We ran r²SCAN on Mg11BeB18O39 (P3m1) and found that its ΔH$_f$ is -2.76 eV per atom.
We ran the study of doping limits (r2SCAN+rVV10, against HSE06's band edges) on InGa$_2$AlAs$_4$ (I$\bar{4}$2m) and found that its p-type doping limit above the VBM is -0.51 eV and its E$_C$ − E$_F$ at the n-type doping limit is -0.44 eV.
When Li2Pt2Hf2O9 (P-3c1) is calculated with a learned potential, on a structure that the potential relaxed and DFT didn't, the MLIP-relaxed volume (no DFT relaxation) is 11.02 A^3/atom, the MLIP formation energy (MLIP-relaxed structure, no DFT relaxation) is -2.151 eV per atom and the MLIP energy above competing phases (MLIP-relaxed structure, no DFT relaxation) is 149 meV per atom.
We ran r²SCAN on LiMgHf$_2$B$_6$ (R3m) and found that its cell volume per atom is 11.0 A^3/atom.
We ran r²SCAN on Hf3Hg2B4 (P-3m1) and found that its calculated VBM–CBM gap is 0.00 eV.
When ScHf$_5$Pd$_{16}$Si$_7$ (I4mm) is calculated with r²SCAN, the D$_{calc}$ is 10.59 g cm⁻³, the decomposition energy ΔE$_d$ (compound minus competing phases) is 57 meV per atom, the energy of cohesion is 5.45 eV per atom and the electronic density of states at the Fermi level N(E$_F$) is 0.39 per eV per atom.
When NaGdCoWO6 (P21) is calculated with HSE, the calculated minimum direct energy gap is 3.81 eV, the D$_{calc}$ is 7.39 g cm⁻³ and the decomposition energy ΔE$_d$ (compound minus competing phases) is 9 meV per atom.
We ran r2SCAN+rVV10 on Ag$_4$F$_3$ (P$\bar{3}$m1) and found that its total magnetic moment per atom is 0.00 μB per atom.